First-principles data

According to r2SCAN+rVV10, a LiCl (100) (Fm-3m)/GaP (100) (F-43m) stack has a work of separation of 0.258 J/m², a shortest interatomic distance across the interface of 2.51 Å and an interface dipole barrier of -0.748 eV.

At the a dielectric-dependent hybrid + spin-orbit coupling level, a La<sub>0.5</sub>Bi<sub>0.5</sub>Al<sub>0.75</sub>Sc<sub>0.25</sub>O<sub>3</sub>/CaZrO<sub>3</sub> heterostructure, (001) orientation, at the in-plane lattice constant of PbTiO<sub>3</sub> shows a hole barrier from La<sub>0.5</sub>Bi<sub>0.5</sub>Al<sub>0.75</sub>Sc<sub>0.25</sub>O<sub>3</sub> into CaZrO<sub>3</sub> of 0.683 eV, a computed band gap of La<sub>0.5</sub>Bi<sub>0.5</sub>Al<sub>0.75</sub>Sc<sub>0.25</sub>O<sub>3</sub> of 4.29 eV and a computed band gap of CaZrO<sub>3</sub> of 6.22 eV.

According to r2SCAN+rVV10 with HSE06 band edges, the Hf<sub>3</sub>AlN (001) (Cmcm)/GaN (11-20) (P6<sub>3</sub>mc) interface (remark: this method failed a lab check: a barrier's change between two metals on one substrate) has a Schottky barrier to the conduction band of 0.596 eV and a Schottky barrier to the valence band of 2.60 eV.

At the r2SCAN+rVV10 with HSE06 band edges level, 1L-GaS/TaN (100) (remark: the sheet didn't stay whole; this method failed a lab check: a barrier's change between two contacts, against spectra) shows a Schottky barrier to the conduction band of 0.717 eV and a Schottky barrier to the valence band of 2.56 eV.

According to r2SCAN+rVV10 with HSE06 band edges, a Ta (110) coating on MgF<sub>2</sub> (101) has a Schottky barrier to the conduction band of 2.81 eV.

At the r2SCAN+rVV10 level, P-3m1 Ba5Ta4O15(0001) on P-3m1 Ba5Nb4O15(0001) shows a work of separation of 1.71 J/m², a shortest interatomic distance across the interface of 2.73 Å and an interface dipole barrier of -0.194 eV.

At the r2SCAN+rVV10 level, P3121 GeO2(10-10) on C2/c Nb2O5(100) shows a work of separation of 2.55 J/m², a shortest interatomic distance across the interface of 1.75 Å and an interface dipole barrier of -1.06 eV.

According to r2SCAN+rVV10 with HSE06 band edges, LaInO<sub>3</sub> (100) (Pnma) grown on ZrOS (110) (P2<sub>1</sub>3) has a hole barrier from LaInO<sub>3</sub> into ZrOS of -1.18 eV and an electron barrier from ZrOS into LaInO<sub>3</sub> of -0.316 eV.

At the r2SCAN+rVV10 level, an Au (111) (Fm-3m)/WS<sub>2</sub> (0001) (P6<sub>3</sub>/mmc) stack (remark: this method failed a lab check: work of separation) shows a work of separation of 0.571 J/m².

At the r2SCAN+rVV10 level, a MgO (100) (Fm-3m)/Cs<sub>2</sub>O (10-14) (R-3m) stack, lattice match 3 shows a work of separation of 0.595 J/m², a shortest interatomic distance across the interface of 2.07 Å and an interface dipole barrier of 2.46 eV.

According to dielectric-dependent PBE0, Ga<sub>0.6</sub>Zr<sub>0.4</sub>O<sub>1.24</sub>N<sub>0.31</sub> deposited on 4H-SiC (remark: a learned potential made the glass) has a computed insulator band gap of 4.38 eV.

According to r2SCAN with HSE06 band edges, GaSb (001) with a Pt overlayer (remark: this method failed a lab check: a barrier's change between two contacts on one III–V crystal; this method failed a lab check: a barrier's change between two nitrides or other such compounds on Si or Ge) has a Schottky barrier to the conduction band of 0.447 eV and a Schottky barrier to the valence band of 0.0903 eV.

At the r2SCAN meta-GGA level, PbHfO<sub>4</sub> (P2<sub>1</sub>2<sub>1</sub>2) shows a heat of formation of -2.35 eV/atom.

According to r2SCAN+rVV10 with HSE06 band edges, a Sb<sub>2</sub>Te<sub>3</sub>/SiH van der Waals heterostructure (remark: this method failed a lab check: barrier for holes) has a hole barrier from SiH into Sb<sub>2</sub>Te<sub>3</sub> of -0.391 eV.

According to r2SCAN+rVV10, the RuOCl<sub>2</sub> homobilayer (remark: this method failed a lab check: normal stiffness) has a normal interface stiffness (K<sub>nn</sub>) of 50.9 GPa/nm.

At the r2SCAN+rVV10 level, a PtSb (10-11) (P6<sub>3</sub>/mmc)/LiH (100) (Fm-3m) stack, lattice match 2 (remark: this method failed a lab check: work of separation) shows a work of separation of 1.24 J/m².

According to r2SCAN meta-GGA, the (110) surface of Sc3P (Pnma) has a work function φ of 3.48 eV.

According to r2SCAN+rVV10, a MgSc<sub>2</sub>S<sub>4</sub> (100) (Fd-3m)/Sm<sub>2</sub>O<sub>2</sub>S (01-11) (P-3m1) stack has a work of separation of 0.803 J/m², a shortest interatomic distance across the interface of 1.93 Å and an interface dipole barrier of 1.16 eV.

At the r2SCAN meta-GGA level, ZnS (001) with a Cu overlayer shows a specific interfacial energy of 1.05 J/m².

At the r2SCAN+rVV10 level, a Cu (111) (Fm-3m)/ThO<sub>2</sub> (111) (Fm-3m) stack (remark: this method failed a lab check: work of separation) shows a work of separation of 1.02 J/m².

At the r2SCAN+rVV10 level, a MoSi<sub>2</sub>N<sub>4</sub>/PtSe<sub>2</sub> van der Waals heterostructure shows an interlayer binding energy per unit area of 16.7 meV/Å^2, an interlayer spacing of 3.44 Å and an interfacial dipole step ΔV of -0.154 eV.

According to r2SCAN+rVV10, an YB<sub>2</sub> (10-11) (P6/mmm)/CuS (0001) (P6<sub>3</sub>/mmc) stack has a work of separation of 2.24 J/m² and a shortest interatomic distance across the interface of 1.94 Å.

At the r2SCAN+rVV10 level, Pnma Ni2Ge(101) on P42/mnm SnO2(110) shows a shortest interatomic distance across the interface of 1.82 Å and an interface dipole barrier of -1.30 eV.

At the r2SCAN+rVV10 with HSE06 band edges level, the TaO<sub>2</sub> (110) (P4<sub>2</sub>/mnm)/MgI<sub>2</sub> (0001) (P-3m1) interface (remark: this method failed a lab check: a barrier's change between two metals on one substrate) shows a Schottky barrier to the conduction band of 1.31 eV and a Schottky barrier to the valence band of 2.83 eV.